Within the study of adsorption in HSE06 (starting from r2SCAN's structures), the Pt1 Sc2(001) surface (space group Pnma) is found to have an adsorption energy of CO by HSE06 of -2.82 eV.
Within DFT (r2SCAN), the Cs2 I6 O18 Pd1(10-11) surface (space group R-3) is found to have an adsorption energy of H2O on a metal or metalloid ion of -0.65 eV, an adsorption energy of CO on a metal or metalloid ion of -0.17 eV and an adsorption energy of CO on a metal or metalloid ion less that of H2O of 0.48 eV.
Within r2SCAN+rVV10, L21 Ni2NbGa is found to have a density of 8.98 g/cm³, an energy above competing phases of 38 meV/atom, a cohesive energy of 5.27 eV/atom and a states at Fermi level of 0.52 per eV per atom.
Ra2Sn (space group Pnma) was studied in DFT (r2SCAN), where its energy of formation equals -0.62 eV/atom.
the Ga5 Pd2 Sc5(103) surface (space group Immm) was studied in DFT (r2SCAN), where its surface energy equals 1.40 J/m2.
Within r2SCAN, against HSE06's band edges, a K_Ba center in Ba2 O5 Y2 (space group C2/m) is found to have a defect's acceptor level, above the valence-band top of 0.88 eV and a defect's deepest level, from the nearer band edge of 0.88 eV.
orthorhombic La2TiO5 was studied in DFT (r2SCAN), where its density equals 5.44 g/cm³, its energy above competing phases equals -24 meV/atom and its cohesive energy equals 7.02 eV/atom. In experiments on it, the density is 5500 kg/m³.
Within DFT (r2SCAN), Al3 Zr4 (space group P6/mmm) is found to have an elongation of the equilibrium shape of 1, a flatness of the equilibrium shape of 1, a share of the equilibrium shape on its main form of face of 25 %, a mean surface energy of the equilibrium shape of 1.947 J/m², a formation energy of a 5 nm particle of -0.219 eV per atom and a sphericity of the equilibrium shape of 0.98.